DFT results

[r2SCAN+rVV10] TiAl(101) [P4/mmm]/ScRh₃(111) [Pm3̄m] interface: interfacial work of separation = 5.00 J/m2, shortest interatomic distance across the interface = 2.49 Å, ΔΦ (TiAl relative to ScRh₃) = 0.107 eV
[r2SCAN+rVV10 with HSE06 band edges] HfO₂(100) [Pca2₁]/Sr₂Ge(100) [Pnma] interface: valence band offset (HfO₂ relative to Sr₂Ge) = -5.16 eV, conduction band offset (HfO₂ relative to Sr₂Ge) = 0.102 eV